TaAg₃ (P6̄m2)
functional: r2SCAN
volume: 17.4 Å³/atom